Simulation summary

Compound & Symmetry & Case & Theory & Donor ionisation energy EC − ED calculated with DD-RSH-CAM [eV] & Defect acceptor level above the VBM (DD-RSH-CAM) [eV] & Deepest defect level from the nearest band edge (DD-RSH-CAM) [eV] \\
\hline
orthorhombic SnO & Pmn2₁, no. 31 & Fᵢ & the study of a defect in DD-RSH-CAM (with r2SCAN+rVV10's lattice and size correction) & 1.49 & 0.96 & 0.96 \\